## Y2RhNiAl (Imm2)
PET-OMat-S (machine-learned potential) results
atomic volume: 20 Å³/atom

## AgCuS<sub>6</sub> (C2/m)
HISS results
computed bandgap: 0.0 eV